Simulation summary

RPBE run on Al2AsP (space group P-4m2, #115) (remark: doubtful: it includes the strain energy of another functional's geometry) finished: ΔH_mix relative to AlAs (F-43m) and AlP (F-43m) = 8.170 meV atom⁻¹
r2SCAN+D3(BJ) run on Al4AsP3 (space group P-43m, #215) (remark: doubtful: it includes the strain energy of another functional's geometry) finished: ΔH_mix relative to AlAs (F-43m) and AlP (F-43m) = 5.067 meV atom⁻¹